DFT results

[DFT-HSE06] BiNbO6Pb2 [P4/mmm]: calculated energy gap = 0.00 eV
[PET-OMAD-S (machine-learned potential)] I2SeSi [C2/m] (remark: doubtful: it includes the strain energy of another functional's geometry): formation energy per atom = -0.06 eV per atom
[DFT-PBEsol] C40 CrSi2 [P6222], at 1.5 GPa: lowest q = 0 optical phonon frequency ν_opt (minus sign if imaginary) = 206.2 cm⁻¹
[DFT-PBEsol] alpha-cristobalite O2Si [P43212], at 2.5 GPa (remark: doubtful): (V − V0)/V0 = -12.72 %
[GFN1-xTB (tight binding)] CoNi2PtSi4 [P21/m] (remark: doubtful: it relaxed to a cell whose proportions differ from the given one's by over 8%; without LO-TO splitting): maximum zone-center phonon frequency (no LO-TO splitting) = 359 cm⁻¹
[DFT-PBE] Cl6KPSn2 [P4/mmm]: average volume per atom = 32.8 A^3/atom
[r2SCAN+rVV10] CuO2Sn [P4mm]: mean Fermi speed = 4.150 10⁵ m/s
[DFT-PBEsol] TaNbN2 [Pmm2]: elastic Debye temperature θD = 680.5 K